First-principles data

Task: estimate the HSE06 ΔSCF on r2SCAN+rVV10 geometries result for a C atom (bonded to 3 H and Al; C-Al 1.96 Å) of intact adsorbed AlMe2Cl on low-cristobalite SiO$_{2}$ (101) facet terminated by single silanols at 4.9/nm² (coverage 0.61 per nm²) (remark: not checked against measurements).
Answer: core-level C 1s binding-energy shift (relative to C bonded to 3 H and Al in gaseous AlMe2Cl) -0.91 eV